Calculated properties

Task: estimate the DFT-PBEsol result for Br_S in ZnS (zinc monosulfide) (space group R3m, #160) (doped at 1 in 16, biaxially strained by -1% in the (111) plane).
Answer: substitution energy E_sub 2.14 eV

Q: What does DFT (r2SCAN) give for Cl_Se in a sheet of S4Se3TeTi4 (1/9 substitution)?
A: The substitution energy E_sub is -0.87 eV.

Q: What does DFT-PBE give for Ge substituting for P in Cs2TiPS (space group P2/m) (1 in 5)?
A: The substitution energy E_sub is 0.82 eV.

Q: What does DFT-PBE give for Ge_In in InN3ScY (space group Imm2, #44) (1/5 substitution)?
A: The substitution energy E_sub is 0.91 eV.

Q: What does DFT (r2SCAN) give for As_Si (next to 4 Hf, 2 Si and 3 Ti) in HfSi2Ti (space group P2_1/m, #11) (1/16 substitution) (remark: doubtful: it includes the strain energy of another functional's geometry)?
A: The substitution energy E_sub is 0.38 eV.

Task: estimate the DFT-PBEsol result for Ni substituting for Cu in RuCu2Al6 (space group P-3m1) (1 in 8).
Answer: substitution energy E_sub -0.77 eV

Q: What does MACE-MPA-0 (machine-learned potential) give for P_Ge in C3GeSi4 (space group Amm2, #38) (1/4 substitution)?
A: The substitution energy E_sub is -1.35 eV.

Task: estimate the PET-OMat-S (machine-learned potential) result for Pt substituting for Cu in MgCu2 (space group Fd-3m) (1 in 16).
Answer: substitution energy E_sub -1.18 eV

Q: What does PET-OMAD-S (machine-learned potential) give for I_Se in Pt2S4Se2Ta (space group P-3m1, #164) (1/8 substitution) (remark: doubtful: it includes the strain energy of another functional's geometry)?
A: The substitution energy E_sub is 0.78 eV.

Q: What does revPBE+D3(BJ) give for Ge_Ga in As3Ga4P (space group P-43m, #215) (1/16 substitution) (remark: doubtful: it includes the strain energy of another functional's geometry)?
A: The substitution energy E_sub is 1.46 eV.

Q: What does MACE-MPA-0 (machine-learned potential) give for N substituting for O (3-fold site) in Zr2HfGeO8 (space group I-4) (1 in 16)?
A: The substitution energy E_sub is 5.16 eV.

Task: estimate the MS2 result for Bi_Mo in MoS4Zr (space group P-6m2, #187) (1/4 substitution) (remark: doubtful: it includes the strain energy of another functional's geometry).
Answer: substitution energy E_sub 3.49 eV

Task: estimate the DFT (LDA) result for Si_Ga in AlGa3P4 (space group P-43m, #215) (1/12 substitution).
Answer: substitution energy E_sub 1.28 eV

Q: What does DFT-PBE give for Sb_Ge (site 2 of 7) in GeSi (space group Cm, #8) (1/21 substitution)?
A: The substitution energy E_sub is 1.00 eV.

Task: estimate the PET-OMat-S (machine-learned potential) result for B_Si (site 4 of 10) in Ge2Si5 (space group R3m, #160) (1/30 substitution).
Answer: substitution energy E_sub 0.63 eV

Task: estimate the DFT (LDA) result for Bi_Te in MoPtSe3Te (space group P3m1, #156) (1/4 substitution) (remark: doubtful: it includes the strain energy of another functional's geometry).
Answer: substitution energy E_sub 0.97 eV

Task: estimate the DFT-PBE result for In_Ge (4-fold site) in γ-trigermanium tetranitride (space group Fd-3m, #227) (1/12 substitution) (remark: doubtful: it includes the strain energy of another functional's geometry).
Answer: substitution energy E_sub 1.91 eV

Q: What does DFT-PBE give for Zn substituting for Mn (site 1 of 2) in SrMn2O4 (space group C2/c) (1 in 8)?
A: The substitution energy E_sub is 2.14 eV.

Q: What does WC give for Cu_Cd (next to 1 S and 3 Se) in Cd2S5SeZn4 (space group P3m1, #156) (1/6 substitution)?
A: The substitution energy E_sub is 0.86 eV.

Task: estimate the DFT-PBE result for Ta_W in MoSe2Te2W (space group P-6m2, #187) (1/4 substitution) (remark: doubtful: it includes the strain energy of another functional's geometry).
Answer: substitution energy E_sub -1.08 eV

Q: What does DFT-PBE give for Ge_As in AsBe2K2P (space group P-6m2, #187) (1/4 substitution) (remark: doubtful: it includes the strain energy of another functional's geometry)?
A: The substitution energy E_sub is 1.96 eV.

Task: estimate the PET-OMat-S (machine-learned potential) result for Fe_Co in cubic Laves phase Co2Ta (1/16 substitution).
Answer: substitution energy E_sub 0.06 eV

Q: What does rev-vdW-DF2 give for Sb_Te in HfSe2Te2W (space group P-6m2, #187) (1/8 substitution) (remark: doubtful: it includes the strain energy of another functional's geometry)?
A: The substitution energy E_sub is 1.09 eV.

Task: estimate the r²SCAN+D3(BJ)-ATM+SOC result for Zn_Ga (site 2 of 2) in BaGa2 (space group P4/nmm, #129) (1/16 substitution) (remark: doubtful: it includes the strain energy of another functional's geometry).
Answer: substitution energy E_sub 0.58 eV

Q: What does DFT (r2SCAN) give for Cu_Li in Co2LiO4 (space group Imma, #74) (1/4 substitution) (remark: doubtful: it includes the strain energy of another functional's geometry)?
A: The substitution energy E_sub is 2.04 eV.

Q: What does MACE-MPA-0 (machine-learned potential) give for Mg_Ag in AgCuIn4 (space group I422, #97) (1/4 substitution)?
A: The substitution energy E_sub is 0.01 eV.

Task: estimate the DFT (LDA) result for Sn_In in 3R-silver indium oxide (1/7 substitution) (remark: doubtful: it includes the strain energy of another functional's geometry).
Answer: substitution energy E_sub 0.13 eV

Q: What does DFT (LDA) give for P_Te (site 2 of 3) in Ga4SeTe3 (space group P3m1, #156) (1/12 substitution) (remark: doubtful: it includes the strain energy of another functional's geometry)?
A: The substitution energy E_sub is 0.64 eV.

Q: What does rVV10 give for Nb_W (site 2 of 2) in MoO12W3 (space group Pmm2, #25) (1/6 substitution) (remark: doubtful: it includes the strain energy of another functional's geometry)?
A: The substitution energy E_sub is 0.46 eV.

Task: estimate the DFT (r2SCAN) result for Br_Cl in LaCl3 (lanthanum trichloride) (space group P-3, #147) (1/18 substitution) (remark: doubtful: it includes the strain energy of another functional's geometry).
Answer: substitution energy E_sub 0.49 eV

Q: What does DFT-PBE give for Bi_Sb in As2Ga2InSb (space group P3m1, #156) (1/4 substitution) (remark: doubtful: it includes the strain energy of another functional's geometry)?
A: The substitution energy E_sub is 0.47 eV.

Q: What does DFT-PBE give for P_Si (site 6 of 9) in GeSi9 (space group Cm, #8) (1/27 substitution)?
A: The substitution energy E_sub is 0.26 eV.